First-principles data

| Formula | Symmetry | System | Functional | Remark | Result |
|---|---|---|---|---|---|
| Ru | Fm-3m, No. 225 | (110) equi-biaxial tensile straining with free Poisson relaxation perpendicular to the plane | RPBE | - | mean in-plane true stress (at 0.8% biaxial strain) 4.84 GPa; mean in-plane true stress (at 2% biaxial strain) 11.4 GPa |
| TiAl | P4/mmm | L10 structure, in biaxial tension in (001), equal strains in the plane, free along its normal | r2SCAN | run without spin, though a magnetic state lies lower at the highest stress | mean in-plane true stress (at 0.8% biaxial strain) 1.51 GPa; mean in-plane true stress (at 2% biaxial strain) 3.53 GPa; mean in-plane true stress (at 4% biaxial strain) 5.96 GPa; mean in-plane true stress (at 6% biaxial strain) 7.93 GPa |